DFT results

[r²SCAN with spin-orbit coupling in second variation] manganese iron silicide Mn3Fe2Si3 [P63/mcm]: orbital contribution μ_L to the moment of the most magnetic atom in r²SCAN = 0.012 μ_B
[r²SCAN with spin-orbit coupling in second variation] yttrium manganese silicide YMnSi [Pnma]: orbital contribution μ_L to the moment of the most magnetic atom in r²SCAN = 0.002 μ_B
[r²SCAN with spin-orbit coupling in second variation] YFe intermetallic [R-3m]: orbital contribution μ_L to the moment of the most magnetic atom in r²SCAN = 0.037 μ_B
[r²SCAN with spin-orbit coupling in second variation] Sc5MgCo4 intermetallic [P4/mmm]: orbital contribution μ_L to the moment of the most magnetic atom in r²SCAN = 0.042 μ_B
[r²SCAN with spin-orbit coupling in second variation] L10 MnPd: orbital contribution μ_L to the moment of the most magnetic atom in r²SCAN = 0.003 μ_B
[r²SCAN with spin-orbit coupling in second variation] TcNi [P4/mmm]: orbital contribution μ_L to the moment of the most magnetic atom in r²SCAN = 0.029 μ_B
[r²SCAN with spin-orbit coupling in second variation] Ta4MoFe intermetallic [P4/mmm]: orbital contribution μ_L to the moment of the most magnetic atom in r²SCAN = 0.062 μ_B
[r²SCAN with spin-orbit coupling in second variation] Nb4Fe3 [P6/mmm]: orbital contribution μ_L to the moment of the most magnetic atom in r²SCAN = 0.049 μ_B
[r²SCAN with spin-orbit coupling in second variation] NbFe intermetallic [R-3m]: orbital contribution μ_L to the moment of the most magnetic atom in r²SCAN = 0.036 μ_B
[r²SCAN with spin-orbit coupling in second variation] Co2GaAl [P4/mmm]: orbital contribution μ_L to the moment of the most magnetic atom in r²SCAN = 0.022 μ_B
[r²SCAN with spin-orbit coupling in second variation] Fe6Ga2B [P-3m1]: orbital contribution μ_L to the moment of the most magnetic atom in r²SCAN = 0.051 μ_B
[r²SCAN with spin-orbit coupling in second variation] Zr2MnFe3 intermetallic [P63/mmc]: orbital contribution μ_L to the moment of the most magnetic atom in r²SCAN = -0.008 μ_B
[r²SCAN with spin-orbit coupling in second variation] η-Mn3N2: orbital contribution μ_L to the moment of the most magnetic atom in r²SCAN = -0.004 μ_B
[r²SCAN with spin-orbit coupling in second variation] iron cobalt silicide Fe6CoSi [P4/mmm]: orbital contribution μ_L to the moment of the most magnetic atom in r²SCAN = 0.051 μ_B
[r²SCAN with spin-orbit coupling in second variation] MnFeCo2 [Fm-3m]: orbital contribution μ_L to the moment of the most magnetic atom in r²SCAN = 0.006 μ_B
[r²SCAN with spin-orbit coupling in second variation] FeCo5Ga2 intermetallic [I4/mmm]: orbital contribution μ_L to the moment of the most magnetic atom in r²SCAN = 0.042 μ_B
[r²SCAN with spin-orbit coupling in second variation] Ni2Rh intermetallic [I4/mmm]: orbital contribution μ_L to the moment of the most magnetic atom in r²SCAN = 0.060 μ_B
[r²SCAN with spin-orbit coupling in second variation] lutetium iron boride LuFe4B [P6/mmm]: orbital contribution μ_L to the moment of the most magnetic atom in r²SCAN = 0.039 μ_B
[r²SCAN with spin-orbit coupling in second variation] LaO(O2) [Cmcm] (remark: hardly tested for such a crystal): orbital contribution μ_L to the moment of the most magnetic atom in r²SCAN = 0.000 μ_B
[r²SCAN with spin-orbit coupling in second variation] Hf2Co17 intermetallic [R-3m]: orbital contribution μ_L to the moment of the most magnetic atom in r²SCAN = 0.048 μ_B
[r²SCAN with spin-orbit coupling in second variation] B2 MnNi: orbital contribution μ_L to the moment of the most magnetic atom in r²SCAN = 0.007 μ_B